Computed values

When cadmium hexacyanoruthenate(II) (P-31m, No. 162) is calculated with r2SCAN, the rms displacement at 298 K (Cd, c) is 0.114 Å, the rms displacement at 298 K (Cd, perpendicular to c) is 0.103 Å, the rms displacement at 298 K (Ru, c) is 0.078 Å, the rms displacement at 298 K (Ru, perpendicular to c) is 0.092 Å, the rms displacement at 298 K (C, c) is 0.101 Å and the rms displacement at 298 K (C, perpendicular to c) is 0.109 Å. When SrSc2Si3O10 (P21/m) is calculated with r2SCAN, the rms displacement at 298 K (Sr, a) is 0.086 Å, the rms displacement at 298 K (Sr, b) is 0.083 Å, the rms displacement at 298 K (Sr, c) is 0.082 Å, the rms displacement at 298 K (Sc, a) is 0.069 Å, the rms displacement at 298 K (Sc, b) is 0.069 Å and the rms displacement at 298 K (Sc, c) is 0.064 Å.